| Crystal | Space group | Case | Method | Remark | Result |
|---|---|---|---|---|---|
| A-La<sub>2</sub>O<sub>3</sub> | - | complex of a Zr-on-La substitution and interstitial H, charge +2, on the O site with 4 La at 2.37 to 2.45 Å, atom: Zr with 5 O at 2.03 to 2.14 Å and 1 H at 2.51 Å, part of the defect | r²SCAN | - | Zr Bader charge q (ground state) 2.52 e |
| Sb atom occupying an W site in amorphous Ni<sub>55</sub>W<sub>45</sub> | - | sample mean, one value per site | RPBE on r2SCAN geometries | not checked against measurements; a learned potential made the glass; only 1 site gave a value; sites were chosen for an easy hop of the host's atom | E<sub>m</sub> (hop into adjacent W vacancy) 0.24 eV |
| ZnTe | F-43m | in shear on (111) along [11-2], other stresses relaxed | r²SCAN | - | volume strain ε<sub>V</sub> under 21% applied shear strain -1.1 %; volume strain ε<sub>V</sub> under 24.5% applied shear strain -1.5 %; volume strain ε<sub>V</sub> under 28% applied shear strain -2.0 %; volume strain ε<sub>V</sub> under 31.5% applied shear strain -2.6 %; volume strain ε<sub>V</sub> under 35% applied shear strain -3.2 %; volume strain ε<sub>V</sub> under 38.5% applied shear strain -3.8 % |
| 6-cation-layer free-standing (001) slab of C2/m θ-Al<sub>2</sub>O<sub>3</sub> | - | indexing cell 11.8 × 2.9 × 5.6 Å, surface cell 2×1, H<sub>2</sub>O coverage per face: 3 per 34 Å² | LDA on r2SCAN+rVV10 geometries | the same calculation in r2SCAN+rVV10 missed its lab check | total-energy change on adsorption per H<sub>2</sub>O added to the pristine slab (negative if stabilizing) -2.142 eV |
| Ti<sub>2</sub>N | P4<sub>2</sub>/mnm | P interstitial migration, P on the N site with that atom kicked out in the ground state, along the fastest diffusion direction, [001], at 1 bar P2, assuming a dilute solution and no compound formation | PBEsol + harmonic transition-state theory on rescaled r2SCAN geometries and vibrations | not checked against measurements; the lowest interstitial has a host atom off its site, which may take a high barrier to reach; in the undisturbed crystal it would dissolve less, bind to vacancies more strongly and perhaps move faster; one saddle of the network is mostly a move of host atoms, with an assumed prefactor; a lower path may have been missed; reaching this path from the most stable site may cost more | log₁₀ of the permeability Φ (atoms m⁻¹ s⁻¹) at 800 °C 16.1 |
| HfB<sub>2</sub> | P6/mmm | Pt-on-B substitution, Δμ<sub>i</sub> ≤ 0 and vacancy E<sub>f</sub> ≥ 0 as the only bounds on the rich limits, no limits from other compounds | r²SCAN | not checked against measurements; may not be converged with the cell's size | solution energy of Pt under Hf-rich conditions, relative to bulk Pt 2.30 eV; solution energy of Pt under B-rich conditions, relative to bulk Pt 3.90 eV |
| rearranged amorphous Si<sub>3</sub>N<sub>4</sub> with F and NH | - | one impact of a neutral 5 eV O atom, normal incidence, aimed 0.1 Å from the highest Si atom, on a line passing 0.69 Å from an F 0.6 Å above the top and 0.10 Å from an Si 0.8 Å below the top, slab at 0 K, depths below the host's highest atom, negative above it | r2SCAN molecular dynamics | one trajectory, not a mean; a learned potential made the glass | shortest projectile–atom distance in the 67.2 fs snapshot 1.24 angstrom; shortest projectile–atom distance in the 70.2 fs snapshot 1.34 angstrom; shortest projectile–atom distance in the 121.2 fs snapshot 1.71 angstrom; shortest projectile–atom distance in the 143.7 fs snapshot 1.48 angstrom; shortest projectile–atom distance in the 181.2 fs snapshot 1.53 angstrom; shortest projectile–atom distance in the 257.7 fs snapshot 1.51 angstrom |
| second transition state in the aqueous cleavage of the Ge-O bond of GeH3-OH by OH⁻ | - | 3 further explicit waters, etchant at 1 mol/L, associative path; at this point: Ge-O breaks and H transfer | B3LYP-D4/C-PCM | - | Ge–O_LG distance (LG: leaving group) 2.348 angstrom; magnitude of the unstable-mode frequency 630 cm-1 |
| m-HfO<sub>2</sub> (001) slab in vacuum (P21/c, 6 cation layers) | - | 2×1, no adsorbates, 2 In_Hf + 1 V_O / 53 Å², dopants in the outermost cation layer | r2SCAN+rVV10 | not checked against measurements | average effective coordination number (ECN) of indium atoms 4.25; average In bond length 2.079 angstrom; average Bader effective charge of In 1.89 e; minimum In–In separation 3.83 angstrom; distance from the O vacancy to the nearest In atom 2.30 angstrom; mean Δ(bond vector) far from dopants 0.01 angstrom |
| Ga vacancy near the Al<sub>2</sub>SiO<sub>5</sub>/GaN(0001) interface | - | GaN side of interface 2, the N-face (000-1) of GaN facing Al<sub>2</sub>SiO<sub>5</sub>, 4.1 Å in, 4 N neighbours | HSE06 | one site in one model | total spin magnetic moment (q = +4) 1 μ_B; shortest N-N distance across the vacancy in charge state +4 1.26 angstrom; largest Hirshfeld atomic magnetic moment, on N, in charge state +4 0.75 μ_B |
| Cu | Fm-3m | atomic silicon adsorbed on the (100) surface, unreconstructed vicinal (9 -1 1), [011] step edges, 11.4 Å wide terraces, linear coverage of one Si per 7.6 Å of step, step site with Cu neighbours 2 foot, 2 terrace, 1 edge | r2SCAN+rVV10 on rescaled PBEsol geometries | not checked against measurements | ΔE vs. lowest-energy terrace site -0.36 eV |
| a 2-atom Rh cluster on bare monoclinic WO3(001) | - | lowest flat-lying form | r2SCAN+rVV10 | - | closest Rh···Rh contact within the cluster 2.54 angstrom; nearest-neighbour distance to surface O 2.01 angstrom; Bader net charge on the supported cluster (positive = electron-deficient) 1.06 e; cluster net spin magnetic moment from Hirshfeld analysis 2.9 μ_B; energy to detach the cluster from the support with its shape held frozen (positive if bound) 4.53 eV |
| cubic BAs | F-43m | As on B's site next to Si on B's site, in its lowest form at each charge | HSE06 | the pair may not be bound; not checked against measurements | minimum principal component of the elastic dipole tensor, charge state +1, Fermi level at the valence band maximum (positive for expansion) 24.2 eV; second-largest principal value of the elastic dipole tensor P<sub>ij</sub> at q = +1 with the Fermi level at the valence band edge (positive sign for expansion) 26.9 eV; maximum principal elastic dipole, charge +1, E<sub>F</sub> − E<sub>VBM</sub> = 0 (positive for expansion) 35.0 eV |
| Ta<sub>5</sub>N<sub>6</sub> | P6<sub>3</sub>/mcm | interstitial Na | RPBE on r2SCAN geometries | not checked against measurements | dissolution energy of Na, referenced to bulk Na 0.90 eV |
| amorphous In-Ga-Zn-O (In:Ga:Zn = 5:1:6) | - | Zn atom (bonded to 3 O; to 4 O without the defect; 3.60 Å from the defect) at interstitial H (charge -1; as a hydroxyl; nearest metals Zn at 2.3 Å, In at 2.5 Å, Ga at 2.8 Å, In at 3.0 Å and Zn at 3.2 Å) | LAK on r2SCAN geometries | such values missed their lab check; a learned potential made the glass; it may ionize in a larger cell; metals trap two of the electrons, and in HSE06 such forms are almost never as stable as charge +1; includes a lasting rearrangement of the glass | electric quadrupole interaction constant C_Q(⁶⁷Zn) 56.0 MHz |
| amorphous In-Zn oxide (In:Zn = 1:3) | - | O atom (bonded to 2 In and 2 Zn; 1.93 Å from the defect) at interstitial H (charge -1; as a hydroxyl; nearest metals Zn at 2.5 Å, Zn at 2.6 Å, Zn at 2.7 Å, Zn at 2.7 Å and Zn at 2.8 Å) | r²SCAN | not checked against measurements; a learned potential made the glass; it may ionize in a larger cell; metals trap two of the electrons, and in HSE06 such forms are almost never as stable as charge +1; includes a lasting rearrangement of the glass; without the cell's charged background, about 0.2 eV higher per unit of positive charge; with the core hole its sign may differ | O 1s binding energy shift in the initial-state approximation, relative to the O mean in the pristine film 0.08 eV; initial-state contribution to the O 1s binding energy shift, referenced to the same atom with no defect present 0.24 eV |
| aqueous cleavage of the Si-Ge bond of SiH2-Ge on an edge of a ten-atom cage cut from silicon and capped with H, as on a (100) face, with Si elsewhere (a cluster model of SiGe) by HF2⁻ | - | with 3 extra explicit water molecules and 1 M etchant, via an associative route | B3LYP-D4/C-PCM | this method missed its lab check; rough, as its top isn't a saddle; ωB97M-V's barriers for Ge and SiGe are far above those from measured etch rates | rise in G at 25 °C evaluated between the same two points as the ωB97M-V barrier 97.3 kJ mol⁻¹ |
| amorphous In-Ga-Zn-O (In:Ga:Zn = 3:1:1) | - | O atom (of a hydroxyl; neighbours In at 2.17 Å (which has 6 O), In at 2.23 Å (5 O); H at 0.986 Å; 0.99 Å from the defect) at interstitial H (charge -1; as a hydroxyl; nearest metals In at 2.7 Å, In at 2.7 Å, In at 2.7 Å, In at 2.8 Å and Ga at 3.1 Å) | LAK ΔSCF on r2SCAN geometries | a learned potential made the glass; metals trap two of the electrons, and in HSE06 such forms are almost never as stable as charge +1; includes a lasting rearrangement of the glass; without the cell's charged background, about 0.2 eV higher per unit of positive charge | O 1s core-level shift (CLS) from the mean O binding energy in the pristine film 0.92 eV |
| ordered Hf<sub>0.5</sub>Zr<sub>0.5</sub>O<sub>2</sub> | Pc | complex of a Ta-on-Hf substitution and an O vacancy, polar orthorhombic phase, Hf and Zr in alternate (001) planes, charge 0, spin 1/2, on the O site with 2 Hf and 2 Zr at a mean 2.19 Å, about C1 symmetry, nucleus: Ta with 6 O at 2.03 to 2.18 Å, part of the defect and with the most spin | PBEsol on HSE06 geometries | transition-metal guests' couplings missed their lab check; the orbital term is left out, and may be large; the isotropic part lacks core polarization | ¹⁸¹Ta anisotropic hyperfine parameter b (A∥ = a + 2b) -47.3 MHz |
| SiCl<sub>2</sub>OCH<sub>3</sub>(ads) → SiClOCH<sub>3</sub>(ads) + Cl(ads) on clean Si-terminated ZrSi<sub>2</sub>(021), axes c < a < b | - | - | optB88-vdW//rev-vdW-DF2 | the same calculation in rev-vdW-DF2 missed its lab check | activation energy from the adsorbed reactant 0.89 eV |
| silicon (amorphous, hydrogenated, 10 at.% H, cell formula H<sub>12</sub>Si<sub>108</sub>) | - | reaction Si-Si + CH3OH → Si-OCH3 + H-Si of one molecule with one Si-Si bond, at one 2.45 Å bond picked for a low transition state, with the attacked Si bonded to 1 H and 3 Si, and the leaving Si to 4 Si at angles of 109°, 119° and 122° to the bond | r2SCAN+rVV10 | not checked against measurements; a learned potential made the glass; some cells of the glass have a lower form | reactant complex energy with respect to the isolated molecule and the empty glass -0.56 eV |
| the gas-phase ligand exchange SnH3(CH3) + AlH3 → SnH4 + AlH2(CH3) | - | - | CCSD(T)//ωB97X-D3(BJ) | not checked against measurements; its basis overbinds saddles with such heavy atoms, so the barrier is probably too low | H(TS) − H(separated reactants) at 298 K on the singlet (S = 0) surface 43.7 kJ mol⁻¹ |
| wurtzite AlN | P63mc | Sc on Al's site next to a vacancy of N, charge -1, spin 1, about Cs symmetry, nucleus: Al with 3 N at 1.91 to 1.93 Å, 2.82 Å from the atom with the most spin | HSE06 | the isotropic part lacks core polarization | isotropic hyperfine parameter a for ²⁷Al 125 MHz; ²⁷Al anisotropic hyperfine constant b (A∥ = a + 2b) 9.20 MHz |
| bimolecular gas-phase exchange VCl₄ + SiH₂Cl₂ → VHCl₃ + SiHCl₃ | - | - | CCSD(T)//ωB97X-D3(BJ) | not checked against measurements | heat of reaction ΔH at 298 K 39.3 kJ mol⁻¹ |